DFT results

formula; symmetry; system; functional; remark; top zone-centre optical mode [cm-1]
ordered Sn0.5Si0.5O2; Cmmm; +2.4% (010) biaxial strain, out-of-plane dimension fixed; rigid-ion Morse (force field); without LO-TO splitting; 886
Li2TaNbO6; R-3; -; SevenNet-l3i5+D3(BJ) (machine-learned potential); without LO-TO splitting; 876